Simulation summary

At the rev-vdW-DF2 level, atomic H adsorbed on Si-terminated TaSi2(10-12) precovered with 5.2 Cl per nm² (1.53 nm² cell) shows a nearest surface Si distance from adsorbate H of 1.51 Å.